Computed values

RPBE gives cubic cobalt hexafluorozirconate (remark: not the ground state) a DOS within ~0.2 eV of E_F of 0.913 states/eV per atom, a spin polarization around the Fermi energy of -100 % and a largest single-site spin moment (m_max) of 2.715 μB.

revTPSS predicts that cubic TiN (titanium nitride) (space group Fm-3m) (at the lattice parameters of ZrN) has a DOS within ~0.2 eV of E_F of 0.588 states/eV per atom and an avg. Fermi velocity v_F of 5.469 10⁵ m/s.

LDA+U predicts that orthorhombic O4 Ta1 Ti1 (space group Cmmm) (under 2.5 GPa pressure) has a DOS within ~0.2 eV of E_F of 0.460 states/eV per atom, a spin polarization around the Fermi energy of 53.17 % and a largest single-site spin moment (m_max) of 0.411 μB.

GGA-PBE gives Bi2CdO4 (space group I4/mmm) (at 4 GPa) a DOS within ~0.2 eV of E_F of 0.068 states/eV per atom.

rev-vdW-DF2 predicts that CuSn3O4 (space group P4mm) (-0.5% biaxial strain in the (001) plane) has a DOS within ~0.2 eV of E_F of 0.211 states/eV per atom, an E(ε) − E(0) of 0.553 meV per atom and an average in-plane stress (σ_xx + σ_yy)/2 (tensile > 0) of -0.969 GPa.

GGA-PBEsol gives rhombohedral C1 Hf5 N4 (space group R-3m) (ε_biax = +2% in the (0001) plane) a DOS within ~0.2 eV of E_F of 0.295 states/eV per atom and an average in-plane stress (σ_xx + σ_yy)/2 (tensile > 0) of 9.995 GPa.

LDA predicts that FeBiAsS (space group P4/nmm) has a DOS within ~0.2 eV of E_F of 0.692 states/eV per atom, a spin polarization around the Fermi energy of -54.38 % and a largest single-site spin moment (m_max) of 1.753 μB.

r²SCAN predicts that monoclinic Re1 V2 W1 Zr2 (space group C2/m) has a DOS within ~0.2 eV of E_F of 0.758 states/eV per atom.

WC gives Heusler ScAg2In (at the lattice parameters of ScAg2Al) a DOS within ~0.2 eV of E_F of 0.355 states/eV per atom and an avg. Fermi velocity v_F of 6.450 10⁵ m/s.

r2SCAN+rVV10 predicts that orthorhombic ordered Hf0.5Zr0.5 (space group Cmmm) has a DOS within ~0.2 eV of E_F of 1.503 states/eV per atom and an avg. Fermi velocity v_F of 3.668 10⁵ m/s.

LDA predicts that tetragonal Co2 Cu1 (space group I4/mcm) has a DOS within ~0.2 eV of E_F of 1.198 states/eV per atom, a spin polarization around the Fermi energy of -71.85 % and a largest single-site spin moment (m_max) of 1.577 μB.

GGA-PBEsol gives trigonal C2 Si1 V1 (space group P3m1) (remark: doubtful) a DOS within ~0.2 eV of E_F of 0.646 states/eV per atom.